We ran RPBE on the (10-17) surface of Hf4BN2 (space group R-3m) (remark: on (10−17), next to Hf, at a higher saddle than the lowest, with the bond at 1.87 Å) and found that its RPBE transition-state energy for CO dissociation is -1.536 eV.